elementary step CHCCHCCCH* + O* → CHCCCHCC* + OH* on Ru(10-11) / optB88-vdW//rev-vdW-DF2 (remark: the same calculation in rev-vdW-DF2 missed its lab check) / transition-state energy relative to the separately adsorbed reactants 1.60 eV
the reaction BF* + H* → HF* + B* on Mo(110) / optB88-vdW//rev-vdW-DF2 (remark: the same calculation in rev-vdW-DF2 missed its lab check; only an estimate, as no saddle converged) / transition-state energy relative to the separately adsorbed reactants 2.65 eV